{"formula": "rhombohedral indium gallium zinc oxide", "sg": "R3m", "case": "phosphorus dopant on a zinc site, ordered model, charge +3, no free-carrier scattering, 1e20 defects/cm³, averaged over directions", "xc": "HSE06 (partly with r²SCAN force constants) + T-matrix and Boltzmann transport", "remark": "the same calculation in r2SCAN missed its lab check on dopants that give free carriers; the real, disordered material conducts heat much less well", "lattice thermal conductivity at 300 K (with only the defect's mass change) [W/(m K)]": 24.4}
{"formula": "C", "sg": "Fd-3m", "case": "interstitial N, neutral, 1 unpaired electron, 1e20 defects/cm³", "xc": "PBEsol (partly with r²SCAN force constants) + T-matrix and Boltzmann transport", "remark": "the same calculation in r2SCAN missed its lab check; leaves out scattering by the defect's spin or reorientation; from a small supercell, whose images affect the defect strongly", "lattice thermal conductivity at 300 K (free paths limited by boundaries to 20 nm) [W/(m K)]": 65.1, "lattice thermal conductivity at 300 K (free paths limited by boundaries to 100 nm) [W/(m K)]": 181, "lattice thermal conductivity at 300 K (free paths limited by boundaries to 1000 nm) [W/(m K)]": 393}